As-on-N substitutional defect at the interface of AlN on (0001)-oriented GaN, 2.85×10¹⁴ atoms/cm² by r2SCAN -> energy of segregation to the interface from within GaN 0.00 eV, energy of segregation to the interface from within AlN -1.58 eV, impurity transfer energy from bulk GaN to bulk AlN 1.58 eV
Si0.5Ge0.5 on (110) Si with Sn substitution for either Ge or Si at the interface, 1.19×10¹⁴ atoms/cm² by HSE06 (remark: the alloy is an ordered stand-in) -> interfacial segregation energy (Si bulk reference) -0.01 eV, energy of segregation to the interface from within Si0.5Ge0.5 -0.02 eV, dopant energy difference (Si0.5Ge0.5 interior minus Si interior) 0.01 eV, band offset shift (Si0.5Ge0.5 − Si) -0.01 eV
interfacial Al occupying an Ge-or-Si site in the NiSi0.5Ge0.5(10-1)/Si0.5Ge0.5(111) contact, 0.94×10¹⁴ atoms/cm² by r2SCAN (remark: a nearly equal site gives another shift; an idealized interface; this method failed its lab check) -> energy of segregation to the interface from within Si0.5Ge0.5 -1.18 eV, energy of segregation to the interface from within NiSi0.5Ge0.5 -0.10 eV, ΔΦBn (doped − undoped) 0.01 eV
Cl as an interstitial at the interface of NiSi(212) on Si(001), 1.69×10¹⁴ per cm² by r2SCAN (remark: another sort of site lies lower; the contact is strongly strained; an idealized interface; this method failed its lab check) -> interfacial segregation energy (Si bulk reference) -2.16 eV, energy of segregation to the interface from within NiSi -4.19 eV, dopant energy difference (NiSi interior minus Si interior) 2.04 eV